Within DFT (r2SCAN), N on Si's site near the interface of pseudomorphic Si0.75Ge0.25 on Si(001) (Si0.75Ge0.25 side of interface 1, depth 2.4 Å, 4 Si first neighbours) (remark: one site in one model; one charge is only metastable; the same calculation in HSE06 missed its lab check) is found to have a transition level above valence band of Si0.75Ge0.25 (+1/0) of -0.10 eV. Within TASK, a Si dangling bond (backed by two Si and one Ge, a model of the Pb1 centre) with added S near the interface of SiO2 on strained Si0.75Ge0.25(001), lattice-matched in-plane to Si (distance from interface 1 into the Si0.75Ge0.25: 1.0 Å) (remark: one site in one model; one charge is only metastable; a lower structure may be missing; the passivant also bonds to other atoms; its rebonding leaves an atom further out short of a bond; its depth differs with its charge; the same calculation in HSE06 missed its lab check) is found to have a transition level above valence band of Si0.75Ge0.25 (+1/0) of -0.24 eV.